* Te-I: PBEsol length of lattice vector a 4.312 Å, cell parameter along the c axis 5.964 Å, D_calc 6.618 g/cm³, mean nearest-neighbour (NN) spacing 2.912 Å, minimum distance from Te to its nearest neighbors 2.912 Å, longest center-to-vertex distance in the Te coordination polyhedron 2.912 Å; vs measured: a = 4.45, c = 5.9 Å (hexagonal), density 6.24 g/cm³ (hexagonal-rhombohedral, metallic)
* Si4GeC3 [P-43m, #215], +0.5% uniaxial deformation along [111]: PBE energy relative to the unstrained structure 0.225 meV per atom, tension-positive uniaxial stress 1.477 GPa
* RuNi [P4/mmm], +1.5% uniaxial strain along [100]: PET-OMat-S (machine-learned potential) cell volume per atom 12.4 Å³ per atom
* CuNaS [P4/nmm, #129], under biaxial strain of +3% in the (001) plane: PBEsol lowest q = 0 optical phonon frequency ν_opt (minus sign if imaginary) 66.56 1/cm